formula; symmetry; system; method; remark; electron effective mass m* [m0]
AgCuGa2Se4; I-42m; -; DFT-HSE06; -; 0.10
Li2TiF6; Fm-3m; -; vdW-DF2; doubtful; 6.97
InMg2NaS3Se; Cm; -; DFT-r2SCAN; -; 0.29
Al3As4In2Sb; R3m; -; LAK; -; 0.11
InPSi; R3m; -; DFT-r2SCAN; doubtful; 0.19
Br4Cl2K2Ti; I4/mmm; -; DFT-r2SCAN; doubtful; 2.04
BrF4Na5; I4/m; -; r2SCAN+D3(BJ); -; 0.49
BiGe2InTe5; Cm; -; DFT-r2SCAN; -; 0.20
Sr3Sc2O5Se; P4/mmm; -; r2SCAN+D3(BJ)-ATM; -; 0.55
Li2S2Se2SnZn; C2; -; DFT-HSE06; -; 0.24
Al5AsP4; I-4m2; -; WC; doubtful; 0.33
GaAl3AsSb3; P3m1; -; DFT-HSE06; doubtful: the gap is so narrow that the bands may be inverted; 0.07
Ca5S4Se; C2/m; -; DFT-PBEsol; doubtful; 0.39
PbSe3TeZn3; Pm; -; BEEF-vdW; -; 0.30
AuK5O2Se; P4/mmm; -; MVS; -; 0.93
BaMg2S3SeSr; Pmm2; -; WC; -; 0.47
SeSr3Te2; P-3m1; -; TASK; -; 0.36
Lu4C3; I-43d; -; DFT-r2SCAN; -; 0.19
Cs2HfNa2Te4; C222; -; r2SCAN+D3(BJ); doubtful; 1.39
AcAg2BS4; I222; -; TPSS; -; 0.57
BaNbO6ScSr; Cm; -; DFT (LDA); doubtful; 0.67
KPS2; P-3m1; -; DFT-r2SCAN; -; 0.23
CsNaCdS2; I-4m2; -; DFT-PBEsol; -; 0.24
BaSrCl4; P4/nmm; 2 + 2 superlattice; DFT-PBEsol; -; 0.44
CsHKP; P3m1; -; BEEF-vdW; -; 0.30
PbZn3Se2Te2; Amm2; -; DFT-HSE06; -; 0.31
Cs2SeF2Br4; I4/mmm; -; r2SCAN+D3(BJ)-ATM; -; 0.62
Cd5Se6Sr; C2/m; -; DFT-r2SCAN; doubtful: two programs disagree under PBEsol; 0.31
GaAlB2N4; R3m; -; DFT-PBEsol; -; 0.41
stannite Ag2CdGeSe4; -; -; DFT-r2SCAN; doubtful: the gap is so narrow that the bands may be inverted; 0.06
CdZn3Te3Se; Pmm2; -; DFT-PBEsol; -; 0.07
CaBeSi2N4; I-4; -; PBEsol+U; -; 0.78